{"compound": "Ba3Ni2TaO9", "space_group": "Cm", "method": "r2SCAN+U", "mean atomic volume [Å^3/atom]": 13.8}
{"compound": "Ba1 Bi1 Cs1", "space_group": "F4̄3m", "method": "DFT-PBE", "mean atomic volume [Å^3/atom]": 56.0}
{"compound": "Cr5 In1 Te8", "space_group": "C2/m", "method": "DFT-PBE", "mean atomic volume [Å^3/atom]": 26.6}
{"compound": "Cd1 F6 Zn2", "space_group": "R3̄", "method": "r2SCAN+rVV10", "mean atomic volume [Å^3/atom]": 12.4}